Compound	Space group	Functional	Net moment [μB per atom]
cubic Au3Mn4CaO12	#204	r2SCAN+U	0.75